Computed values

aqueous conversion of [Sc(HPO4)(H2O)5]⁺ (pentagonal bipyramidal, singlet, ligand bound by 2 phosphoryl O, protonated at phosphoryl O) to [Sc(H2PO4)(OH)(H2O)5]⁺ (capped trigonal prismatic, singlet, ligand bound by 1 phosphoryl O, protonated at phosphoryl O ×2), balanced by liquid water; ligand, in any protonation state: phosphate by LC-ωPBE-D3(BJ)/SMD//B3LYP-D4 with no outer waters (remark: not checked against measurements) => ΔG° at 25 °C 18.8 kJ mol⁻¹
cubic RuAl (ruthenium monoaluminide) (Pm-3m), bound Ar–vacancy pair, with the vacancy on the Al site,, 7 Al and 7 Ru neighbouring Ar, after migration of one Ru from its own sublattice to that of Al by r2SCAN meta-GGA (remark: not checked against measurements; the small cell strains the interstitial, raising its energy; the lone vacancy reconstructs, with one Ru atom moved from its own site to a site of Al) => vacancy trapping energy of interstitial argon neglecting zero-point energy (positive when trapping is favorable) 5.81 eV, interstitial Ar–vacancy binding energy including zero-point energy (positive = attractive) 5.83 eV
AlN(10-10) with NH2 on every surface Al and H on every surface N, one per atom, reaction N-AlCl2* + H → N-AlCl* + HCl (ligand's removal by a hydrogen atom; following N-H* + AlCl3 → N-AlCl2* + HCl; the grafted Al is bonded to one N and two NH2 of the surface), A = 0.93 nm² per surface cell by transition-state theory on ωB97M-V//r2SCAN+rVV10 (remark: not checked against measurements; the products lie above the transition state) => log rate (base 10, s⁻¹ per free site) with the gas at 1 Torr as the initial state, at 100 °C -10.8, log rate (base 10, s⁻¹ per free site) with the gas at 1 Torr as the initial state, at 200 °C -7.4, log rate (base 10, s⁻¹ per free site) with the gas at 1 Torr as the initial state, at 300 °C -5.1, log rate (base 10, s⁻¹ per free site) with the gas at 1 Torr as the initial state, at 400 °C -3.6
gaseous Se(OMe), name: methoxoselenium by PBE0-D3(BJ)//ωB97X-D3(BJ) (remark: not checked against measurements) => vertical ionization potential 8.85 eV, adiabatic ionisation energy 8.69 eV, VEA 1.55 eV, electron affinity E(optimized neutral) − E(optimized anion) 1.77 eV, anion vertical detachment energy 1.89 eV
F2 adsorbed on amorphous SiO2 with 4.1 OH per nm², coverage 0.69 per nm², intact by RPBE-D3//r2SCAN+rVV10 (remark: the same calculation in r2SCAN+rVV10 missed its lab check; one small patch, and a learned potential made the glass; the surface is metastable, as it has a lower form; at best metastable, as a reacted form is lower in r2SCAN+rVV10) => adsorption energy, negative when adsorption is favourable -0.25 eV
ZB gallium monoarsenide, Fe_Ga, using elemental reference phases for the atomic chemical potentials by rev-vdW-DF2 with HSE06 band edges (remark: not checked against measurements) => formation energy (E_F = E_g/2) 1.80 eV, lowest-formation-energy charge state at midgap -1 e
*CH3C(CH)N → *CH2C(CH)N + *H over Mo(111) by rev-vdW-DF2 => d_TS(C-H), breaking bond 1.66 angstrom, modulus of the imaginary harmonic frequency of the transition structure on a rigid slab 941 cm-1, net charge on the adsorbate at the saddle point (Bader partitioning) -1.80 e, zero-point vibrational energy correction to the forward reaction barrier -0.15 eV
perovskite CaTiO3 supercell of 8 formula units with 1 Ti replaced by Al and 1 H added interstitially, minimum-energy configuration among those sampled, fully optimized, P1 symmetry, a ≤ b ≤ c in pseudocubic notation by r2SCAN+rVV10 (remark: not checked against measurements; includes local shifts around the defects) => average a-axis polar displacement of titanium atoms 0.008 angstrom, mean Ti polar displacement ⟨u_b⟩ 0.015 angstrom, average c-axis polar displacement of titanium atoms 0.044 angstrom
short-circuited capacitor of tetragonal P4mm BaTiO3(001) with Rh-terminated RhAl(001) electrodes, 16 cation planes thick, ending in TiO2 below and BaO above, CsCl-type RhAl strained to fit the film, abrupt single-domain model, polarized toward the top interface, reached by spontaneous reversal from the opposite polarity by TASK on r2SCAN+rVV10 geometries (remark: the same calculation in HSE06 missed its lab check; the electrode is strained by up to 5.7%) => Φ_n (P pointing away from the interface) 0.43 eV, electron injection barrier at the electrode to which the polarization points 0.50 eV, hole barrier height for polarization directed away from the interface 2.20 eV, Φ_p (P pointing toward the interface) 2.13 eV
H-covered Si(100)-(2×1) at 1 ML (one H per dimer atom), reaction Si-H* + Ru(EtCp)(dmpd) → Si-Ru(EtCp)* + Hdmpd (ligand exchange on a hydrogen-ended surface; dmpd = 2,4-dimethylpentadienyl), A = 1.18 nm² per surface cell by r2SCAN+rVV10 => product-state bond length of the newly formed Ru–Si bond 2.41 angstrom
gas-phase abstraction Ni(tmeda)Cl2 + H → Ni(tmeda)Cl + HCl, tmeda: tetramethylethylenediamine by ωB97X-D3(BJ) => reaction entropy change ΔS at 298 K and a pressure of 1 bar 50.2 J/(mol K), ΔZPE of reaction 10.0 kJ mol⁻¹
W2N (I41/amd), Ta migration by the interstitial mechanism by RPBE on r2SCAN geometries (remark: not checked against measurements; the host's order may not be its lowest; a lower path may be missing) => diffusion barrier along [100] 1.20 eV, migration energy for three-dimensional diffusion 1.72 eV, transition-state solution energy of Ta, highest saddle, vs. elemental bulk Ta 8.30 eV, interstitial migration energy E_m along a path that never takes a substitutional site 0.80 eV
Ta_Pt in the outermost atomic layer of Pt(111) by BEEF-vdW on rescaled rev-vdW-DF2 geometries (remark: the same calculation in rev-vdW-DF2 missed its lab check on pure metals) => formation energy of substitutional Ta on the Pt site (referenced to the elemental solids) -2.43 eV, solute segregation energy (zero at the corresponding site 4.6 Å deep, negative where this site is more stable) 1.09 eV
zinc-blende carborundum, Ni_Si, M_tot = 2 μ_B at q = 0, M_tot = 3 μ_B at q = -1 by HSE06 + one-dimensional multiphonon theory (remark: other routes probably dominate; such values missed their lab check badly, and real capture can be far faster) => σ_n (direct multiphonon, 300 K, q = 0) 2.2e-20 cm², σ_n (direct multiphonon, 150 K, q = 0) 1.6e-20 cm², σ_n (direct multiphonon, 450 K, q = 0) 4.8e-20 cm², direct multiphonon electron capture coefficient at 300 K for the defect in charge state 0 4.5e-13 cm³/s, E_a of the electron capture cross section around 300 K, defect initially in charge state 0 0.03 eV
crystalline germanium (Fd-3m) with 3.4×10²⁰ cm⁻³ of indium impurities occupying 0.781% of the lattice sites, periodically doped with neutral impurities, r2SCAN cell parameters from before doping, excluding SOC, CB edge read at the L point by LAK on r2SCAN geometries (remark: the same calculation in HSE06 missed its lab check) => theoretical bandgap shift of the undoped host with the same number of holes and a uniform compensating background 0.002 eV, optical bandgap increase of the undoped host with as many holes in a homogeneous neutralizing background 0.408 eV, optical mass m_opt with the acceptors replaced by host atoms and jellium at the same hole count 0.279 m_e, unscreened Drude plasma frequency of the pure host with equivalent jellium-compensated hole doping 1.30 eV
amorphous Al2O3 with 7.2 OH per nm², reaction O-H* + MoO2Br2 → O-MoO2Br* + HBr, 1.11 nm² cell by rev-vdW-DF2//r2SCAN+rVV10 (remark: not checked against measurements; one patch of a glass that a learned potential made; other bonds change too; the slab has a lower form) => ΔE, separated reactants → adsorbed products -1.25 eV, reaction energy including product desorption, relative to the separated reactants -0.80 eV, ΔE_des (gaseous product) 0.45 eV
a-In–Ga–Zn–O with cation ratio In:Ga:Zn = 1:2:1, O atom (bonded to 2 In and 1 Ga at 1.83 to 2.11 Å), defect-free, melt-quenched sample 1 by r2SCAN with semicore states (remark: such values missed their lab check; a learned potential made the glass) => NQCC C_Q for ¹⁷O 6.31 MHz
O₂Si-back-bonded Si dangling bond near the SiO2/Si(001) interface of model 2, 0.9 Å into the amorphous SiO2 from interface 1, total charge 0, reaction: Si• + HF → Si-F + H by LC-ωPBE + transition-state theory with a kT/h prefactor (remark: one path at one site in one model; a route with other bond changes is lower; the released atom ends up bonded, not free; an end point may not be fully relaxed; more than one step, with one saddle converged; the path dips below its start; not checked against measurements) => base-10 logarithm of the zero-point-corrected forward rate in s⁻¹ at 125 °C 2.6, base-10 logarithm of the zero-point-corrected forward rate in s⁻¹ at 400 °C 7.0
SiMe3(OEt) adsorbed on bare Cu(111), coverage 0.67 per nm², intact by r2SCAN+rVV10 => minimum O-Cu distance between adsorbate O and surface Cu 2.38 angstrom, maximum adsorption-induced Si–O bond length change 0.033 angstrom, maximum adsorption-induced C–O bond length change 0.020 angstrom
bare (110)-oriented tungsten surface, C atom (in C2H4O; bonded to O and C, and to 3 W of the surface) of reacted acetic acid (split into C2H4O (on W) and O (on W)), adsorbate coverage of 0.88 per nm² by r2SCAN ΔSCF on r2SCAN+rVV10 geometries (remark: its lab check passed, but had no case like this; other products may be lower) => C 1s core-electron binding energy (CEBE) from E_F on a scale anchored to one measured line 284.75 eV
a free-standing (001) film of 3 cation layers cut from polar orthorhombic (Pca21) ZrO2, polar axis c, 1×2 cell, with 1 × (O²⁻ added on the positive face and O²⁻ taken off on the negative face) per 53 Å² cell by r2SCAN+rVV10 (remark: not checked against measurements; it may have no barrier to the lower form; only metastable; the k-mesh can miss a band edge) => EA (bulk band edge, positive polar face) 3.94 eV, E_ea relative to the bulk conduction-band edge (negatively polarised face) 3.25 eV
a free-standing (100) film of 2 cation layers cut from antipolar orthorhombic (Pbca) HfO2, indexed on a 10.0 × 5.2 × 5.0 Å cell, bare by HSE06 on r2SCAN+rVV10 geometries (remark: not checked against measurements; the k-mesh can miss a band edge) => bulk-referenced electron affinity (average of the two surfaces) 2.22 eV
Si4O5N2 layer on Si(001), Si dangling bond (backed by three Si, a centre of the Pb family) near the interface, 0.9 Å into the Si from interface 1, total charge 0, reaction: Si-H + HF → Si-F + H2 by RPBE (remark: one path at one site in one model; the reactants have a lower arrangement; not checked against measurements) => relative energy of the initial configuration (zero: neutral passivated defect alone + gaseous HF) 1.24 eV
single Cu adatom on clean GaN(10-10) by transition-state theory on PBEsol with r2SCAN+rVV10's prefactor (remark: the same calculation in r2SCAN+rVV10 missed its lab check on barriers) => jump rate per path in the next-easiest direction after the easiest at 25 °C 2.2e-06 s⁻¹, jump rate per path in the next-easiest direction after the easiest at 100 °C 0.013 s⁻¹, jump rate per path in the next-easiest direction after the easiest at 250 °C 260 s⁻¹, jump rate per path in the next-easiest direction after the easiest at 400 °C 64000 s⁻¹
InGaZnO4 with an amorphous structure, O atom (bonded to 3 In and 1 Ga; 3.86 Å from the defect) at an O vacancy (charge +2; the missing O was bonded to 1 In and 3 Zn; nearest metals Zn at 2.0 Å, In at 2.2 Å, Zn at 2.4 Å, Zn at 2.7 Å and Zn at 3.3 Å) by r2SCAN meta-GGA (remark: such values missed their lab check; a learned potential made the glass; includes a lasting rearrangement of the glass) => NQCC C_Q for ¹⁷O 2.04 MHz, η_Q 0.84
CH2CH(CH2)O* + O* -> CH2CH(CH)O* + OH* on Ir (211) by optB88-vdW//rev-vdW-DF2 (remark: not checked against measurements) => reaction energy with each species adsorbed separately 0.01 eV
anti-aligned bilayer SnSe2 under interlayer sliding (initial stacking AbC AcB, final stacking AbC BaC), 8 GPa pressure applied perpendicular to the layers, first letter is the lowest site, anion sites in capitals by rev-vdW-DF2 (remark: the same calculation in r2SCAN+rVV10 missed its lab check; sensitive to the choice of valence shells) => Frenkel–Kontorova width of a shear-type domain wall 1.53 nm
the aqueous cleavage of the In-O bond of [In(OH)3-OSi(OH)3]⁻ (a cluster model of a silicate of In) by HF2⁻, 3 further explicit waters, etchant at 1 mol/L, a path on which the metal first binds the new group by PBE0-D3(BJ)/SMD//B3LYP-D4 (remark: this method missed its lab check; continuum solvation is poor at so high a charge; includes the metal's uptake of water; the metal may hold too few waters; forms with a further bridge, which can be much lower, were left out) => free energy of the pre-reaction complex with respect to the isolated reactants at 25 °C -5.9 kJ mol⁻¹, free energy of the In–F bond-forming transition state TS1 relative to the isolated reactants at 25 °C 9.2 kJ mol⁻¹, Gibbs free energy of the first intermediate (bond intact, new non-water ligand on the metal) relative to the separated reactants at 25 °C -13.1 kJ mol⁻¹, G_rel(TS2) at 25 °C (In–F bond making, isolated reactants = 0) -4.1 kJ mol⁻¹, second-intermediate free energy referenced to the free reactants (bond not yet broken, entering group other than water bonded to the metal, 25 °C) -14.1 kJ mol⁻¹, free energy at 25 °C of the third activated complex (2 hydrogen transfers) with the separated reactants taken as zero 0.7 kJ mol⁻¹
SrPt3Al2 (P6/mmm), (0001) top surface, current along [11-20], single crystal with fully diffuse surfaces by PBEsol + a Boltzmann size-effect model (remark: not checked against measurements; its bulk resistivity comes from a calculation that missed its lab check; the lattice has imaginary phonons at 295 K in one or more functionals) => ρ(295 K) of a square wire, w = h = 5 nm 73.0 uOhm cm, ρ(295 K) of a square wire, w = h = 10 nm 52.1 uOhm cm, ρ(295 K) of a square wire, w = h = 20 nm 40.1 uOhm cm
Co at the Ru(0001)/O-terminated α-quartz SiO2(0001) coincidence interface, substituting at the most open Ru lattice site, areal density one solute per 0.82 nm², 13:4 cell matching, rotation angle 13.9°, SiO2 in-plane strains of -0.9% and -0.9% by r2SCAN meta-GGA (remark: not checked against measurements; an idealized interface, with no sites tried inside the SiO2) => energy change on moving the solute from a substitutional site in bulk Ru to the segregation site -0.51 eV
non-crystalline In-Zn oxide of metal composition In:Zn = 1:3, Zn atom (bonded to 4 O; 2.47 Å from the defect) at interstitial H (charge +1; as a hydroxyl; nearest metals Zn at 2.5 Å, Zn at 2.5 Å, Zn at 2.6 Å, Zn at 2.6 Å and Zn at 2.6 Å) by LAK on r2SCAN geometries (remark: such values missed their lab check; a learned potential made the glass; includes a lasting rearrangement of the glass) => QCC C_Q for Zn-67 26.9 MHz
intermediate of the gas-phase ligand exchange Ni(CH2CHCH2)Cp + AlCl3 → NiCpCl + Al(CH2CHCH2)Cl2, singlet state, after bond formation but before bond cleavage by ωB97M-V//ωB97X-D3(BJ) (remark: not checked against measurements; spin-contaminated) => relative enthalpy ΔH at 298 K (isolated reactants taken as zero) -88.6 kJ mol⁻¹